Within r2SCAN+rVV10, the band of the in-plane vibration of H bonded to three Ir (the lower in wavenumber of 2 such; one mode per cell) at the reacting site after the step SiHMe3 → SiMe3* + H* on Ir(111) (clean) (1.0 nm² per periodic cell) (remark: not checked against measurements; the product may have lower forms) is found to have an infrared intensity (per cell, field normal to the surface) of 0.0 km/mol. The reaction Si-H* + Ge2H6 → Si-GeH3* + GeH4 (ligand exchange on a hydrogen-ended surface; GeH3 = germyl) on Si(100)-(2×1), with one H on each dimer atom (1.18 nm² cell) was studied in rev-vdW-DF2//r2SCAN+rVV10 (remark: not checked against measurements), where its adsorption energy before reaction (negative if bound) equals -0.37 eV, its reaction energy (from the separated reactants to the separated products) equals 1.00 eV, its reaction energy (from the separated reactants to the separated products, at the best site found) equals -0.18 eV, its reaction energy (from the separated reactants to the adsorbed products, before desorption) equals 0.83 eV and its desorption energy of the gaseous product equals 0.17 eV. Ru substituting for Cu at the Σ5 (310)[001] symmetric tilt grain boundary in fcc Cu (one Ru atom per 0.20 nm² of boundary, pulled along its normal at 0 K with the lateral lattice held, 40-site bicrystal 3.6 Å across at its narrowest with boundaries 12 Å apart, strain counted from the clean bicrystal's length) was studied in r²SCAN, where its distance between the Cu-Ru neighbours that the load stretches most (at the highest stress) equals 3.89 Å, its radius of the largest void, to the nearest nucleus (at the highest stress) equals 2.2 Å and its largest lateral slip between neighbouring atoms (at the highest stress) equals 0.5 Å. gaseous Mo(CO)3 (name: tricarbonylmolybdenum) was studied in binary-encounter-Bethe (BEB) theory on G0W0 levels//ωB97X-D3(BJ) (remark: not checked against measurements), where its electron-impact ionization rate coefficient (Maxwellian electrons, kT = 2 eV) equals 9.6e-16 m³/s, its electron-impact ionization rate coefficient (Maxwellian electrons, kT = 3 eV) equals 5.4e-15 m³/s, its electron-impact ionization rate coefficient (Maxwellian electrons, kT = 5 eV) equals 2.7e-14 m³/s and its electron-impact ionization rate coefficient (Maxwellian electrons, kT = 10 eV) equals 1.2e-13 m³/s. Within a collision-limit estimate on ωB97M(2)//PBE0-D3(BJ), the gas-phase reaction In(CF3)3 → In(CF3)2 + CF3 (remark: not checked against measurements) is found to have a log10 of an upper bound on the high-pressure rate constant in s⁻¹ (200 °C) of -7.3, a log10 of an upper bound on the high-pressure rate constant in s⁻¹ (300 °C) of -2.7 and a log10 of an upper bound on the high-pressure rate constant in s⁻¹ (400 °C) of 0.6. aqueous-phase rupture of the Si–Ge linkage in SiH2(OH)-GeH3, a cluster mimicking SiGe, by OH⁻ in the presence of N(CH3)4⁺ (extra explicit H2O: 3, etchant: 1 mol/L, preassociated, mechanism: associative) was studied in ωB97M-V/C-PCM//B3LYP-D4 (remark: this method missed its lab check), where its Gibbs energy of the product complex relative to the separated reactants (25 °C) equals -102.1 kJ/mol. Cr_{Al} in alpha-alumina (R-3c, No. 167) (charge +1, spin 1, about C1 symmetry, nucleus: Al with 6 O at 1.83 to 2.01 Å, 2.83 Å from the atom with the most spin, mean of 2 alike) was studied in HSE (remark: the sign means little, as η is near 1), where its quadrupole coupling eQVzz/h of ²⁷Al equals -2.24 MHz and its field-gradient asymmetry η equals 0.96. Within HISS, substitutional vanadium on the silicon site next to a hydrogen interstitial defect in 4H-silicon carbide (P63mc, No. 186) (quasi-cubic Si site, spin moment 0 μB in charge state +2 and 1 μB in charge state +1) (remark: such values missed their lab check) is found to have an emission width at 0 K (electron capture at charge +2) of 0.40 eV. An In atom (neighbours O at 2.10, 2.14, 2.18, 2.27, 2.32 and 2.39 Å; nearest metal In at 3.15 Å; 2.4 Å from the defect) at interstitial H (charge +1; as a hydroxyl; nearest metals In at 2.4 Å, In at 2.7 Å, In at 2.8 Å, In at 2.9 Å and In at 3.7 Å) in am-In2O3 was studied in LAK on r2SCAN geometries (remark: such values missed their lab check, which had only other elements; a learned potential made the glass), where its quadrupole coupling C_Q of ¹¹⁵In equals -211 MHz and its field-gradient asymmetry η equals 0.41. Within HSE06-D3(BJ)//r2SCAN+rVV10 with a CCSD(T) cluster correction, the reaction O-SiMe2Cl* + NH3 → O-SiMe2(NH2)* + HCl (co-reactant's ligand exchange; following O-H* + SiMe2Cl2 → O-SiMe2Cl* + HCl; the grafted Si is bonded to one O of the surface) on α-cristobalite SiO2(101) with 4.9 single silanols per nm² (1.63 nm² cell) (remark: r2SCAN+rVV10 missed its lab check on barriers; a higher saddle may lie on the way) is found to have an activation barrier (from the adsorbed state) of 0.89 eV, a transition-state energy (relative to the separated reactants) of 0.21 eV, a reverse barrier (from an intermediate) of 0.63 eV and an overall barrier (largest rise from any state to a later one, desorption included) of 1.03 eV. Within DFT-LDA, the ZrSSe/SnS2 heterobilayer (ZrSSe on top, ordered S-Zr-Se from the bottom) under interlayer sliding from AbC AcB to AbC BaC stacking (sites labeled bottom to top, uppercase for anions and lowercase for cations, strained to the same lattice parameter) (remark: not checked against measurements) is found to have a lattice constant of 3.638 Å, a change in the electrostatic potential step (vacuum above minus below) of -77.3 mV, a switchable 2D polarization (half the magnitude of the change in the vertical dipole per area) of 0.342 pC/m, a sliding barrier (out of AbC BaC stacking) of 29.40 meV per unit cell, a sliding barrier per area (out of AbC BaC stacking) of 2.566 meV/Å² and a sliding barrier (out of AbC AcB stacking) of 4.71 meV per unit cell. a shorted capacitor of polar (Pca21) Hf0.5Zr0.5O2 (001) between Ta-ended TaN(111) electrodes (8 cation planes thick, ordered alloy, rock-salt TaN strained to fit the film, abrupt single-domain model, polarization counted from cubic fluorite, with 1/2 O removed for each outermost cation at its top interface) was studied in spin-polarized r2SCAN+rVV10 on geometries relaxed without spin (remark: not checked against measurements; an electrode reconstructed), where its energy difference between the polarities (polarized up minus down) equals 0.14 J/m². Within harmonic transition-state theory on optB88-vdW//rev-vdW-DF2, the reaction SiH3Cl* → SiH2Cl* + H* on Si-terminated CoSi2(111) precovered with 3.6 CO per nm² (slab cell with a surface area of 1.12 nm²) (remark: the same calculation in rev-vdW-DF2 missed its lab check on clean surfaces' barriers; DFT didn't follow the whole path) is found to have a log10 of the forward rate constant in s⁻¹ (200 °C) of 2.6, a log10 of the forward rate constant in s⁻¹ (300 °C) of 4.2, a log10 of the forward rate constant in s⁻¹ (400 °C) of 5.4, a log10 of the backward rate constant in s⁻¹ (300 °C, per site at unit coverages) of 2.7 and a log10 of the reaction probability per collision from the gas (300 °C, if the layer doesn't block it) of -6.9. Within transition-state theory on r2SCAN+rVV10, a single Zr adatom on bare GaN(10-10) (remark: this method missed its lab check on barriers; the adatom is metastable, as it's lower once it enters or rearranges the surface; assumes that the spin changes freely along the path) is found to have a rate per path of hopping in the second easiest direction (25 °C) of 6.6e-47 s⁻¹, a rate per path of hopping in the second easiest direction (100 °C) of 5.4e-35 s⁻¹, a rate per path of hopping in the second easiest direction (250 °C) of 2.1e-21 s⁻¹ and a rate per path of hopping in the second easiest direction (400 °C) of 7e-14 s⁻¹. Within binary-encounter-Bethe (BEB) theory on Hartree-Fock orbitals with an ωB97M-V threshold, gaseous SbCl2(NiPr2) (name: dichloro(diisopropylamido)antimony) (remark: not checked against measurements) is found to have an electron energy at the peak of the ionization cross section of 72 eV. H at an interstitial site in amorphous Ga-Sn-Zn oxide (Ga:Sn:Zn = 1:2:4 at. ratio) (averaged over sites) was studied in HSE06 (relaxed in HSE06) (remark: a learned potential made the glass; not checked against measurements), where its energy as a hydroxyl beside two trapped electrons less that as a hydride (charge -1) equals -1.10 eV. An O atom (bonded to 1 Ga and 3 Zn; 3.59 Å from the defect) at interstitial H (charge -1; as a hydroxyl; nearest metals Zn at 2.6 Å, Zn at 2.6 Å, Zn at 2.6 Å, Ga at 2.7 Å and Zn at 2.7 Å) in amorphous In-Ga-Zn oxide (In:Ga:Zn = 1:3:6) was studied in r²SCAN (remark: not checked against measurements; a learned potential made the glass; metals trap two of the electrons, and in HSE06 such forms are almost never as stable as charge +1; includes a lasting rearrangement of the glass; without the cell's charged background, about 0.2 eV higher per unit of positive charge; with the core hole its sign may differ), where its initial-state O 1s binding-energy shift (relative to its element's mean in the defect-free film) equals -0.03 eV and its initial-state O 1s binding-energy shift (relative to the same atom without the defect) equals 0.19 eV. gaseous MoO2(NEtMe) (name: (ethylmethylamido)dioxomolybdenum) was studied in G0W0@ωB97X-D3(BJ)//ωB97X-D3(BJ) (remark: not checked against measurements), where its binding energy of occupied level 13 (counted from the highest, with levels of like energy grouped) equals 14.4 eV, its binding energy of occupied level 14 (counted from the highest, with levels of like energy grouped) equals 15.3 eV, its binding energy of occupied level 15 (counted from the highest, with levels of like energy grouped) equals 16.2 eV, its binding energy of occupied level 16 (counted from the highest, with levels of like energy grouped) equals 16.6 eV, its binding energy of occupied level 17 (counted from the highest, with levels of like energy grouped) equals 16.8 eV and its binding energy of occupied level 18 (counted from the highest, with levels of like energy grouped) equals 20.3 eV. Within HSE, interstitial H near the HfO2/Ga-terminated GaAs(001) interface (5.4 Å into the GaAs from interface 2, the lower cation-terminated (001) face of GaAs against HfO2, bonded to 1 As + 1 Ga at charge +1, bonded to 1 Ga at charge -1) (remark: one site in one model; shallow levels aren't counted; its depth differs with its charge) is found to have a stable charge with the Fermi level at the VBM of GaAs of 1 e and a stable charge with the Fermi level at the CBM of GaAs of -1 e. An In atom (bonded to 6 O; 3.23 Å from the defect) at an O vacancy with one H 3.6 Å away (charge -1; as H on metal; the missing O was bonded to 3 In and 1 Zn; the metals nearest to the vacant site are In at 1.7 Å, In at 2.0 Å, In at 2.3 Å, In at 3.5 Å and In at 3.9 Å) in amorphous In-Ga-Zn oxide (In:Ga:Zn = 10:1:1) was studied in HSE06 on r2SCAN geometries (remark: such values missed their lab check, which had only other elements; a learned potential made the glass; it may ionize in a larger cell; metals trap two of the electrons, and in HSE06 such forms are almost never as stable as charge +1), where its quadrupole coupling C_Q of ¹¹⁵In equals -191 MHz. Within HISS, the Mg_{Hf}–Ti_{Hf} pair in monoclinic hafnium oxide (total magnetic moment 0 μB for q = -2 and 1 μB for q = -3) (remark: the pair isn't bound at some charges; such barriers missed their lab check, and real ones can be far lower) is found to have a classical capture barrier from the configuration-coordinate curves (electron capture at charge -2) of 0.13 eV and a Marcus capture barrier (electron capture at charge -2) of 0.14 eV. Within HISS, Ir_{Ti} in rutile titanium dioxide (P42/mnm, No. 136) (total magnetic moment 3 μB for q = +2 and 2 μB for q = +1) (remark: depends on the cell's size; the host also self-traps holes; such values missed their lab check) is found to have a vertical emission energy if radiative (hole capture at charge +1) of 0.35 eV and a vertical photoionization energy (hole release from charge +2) of 2.19 eV. The reaction Zn-O + H2 → Zn-H + H-O of one molecule with one Zn-O bond in ZnSnO3 in non-crystalline form (lowest-lying among such bonds considered) was studied in rev-vdW-DF2 on r2SCAN+rVV10 geometries (remark: barely checked against measurements; a learned potential made the glass; probably about 0.2 eV too low, to judge by coupled cluster on molecules; the search is unsure in glasses with a metal; reducing the cations instead may be far more favourable; the molecule may have easier ways to react; includes a lasting rearrangement of the glass), where its transition-state energy (relative to the free gas and the empty glass) equals 0.89 eV. Within r²SCAN, the B_{Al}–N_{i} pair in w-aluminum nitride (charge -1, Cs symmetry, local vibrational mode: the 3rd highest of 3, in a phonon gap) (remark: its lab check passed, but had no case like this) is found to have an isotope shift of the harmonic wavenumber (¹⁵N in place of ¹⁴N at the defect's N) of -2.0 cm-1.